Simulation summary

β-TiFeH in Pmma, (001) facet, terminated by half a layer of H over Ti by DFT (r2SCAN) -> out-of-plane displacement of outer hydrogen atoms (positive away from the slab centre) -0.13 Å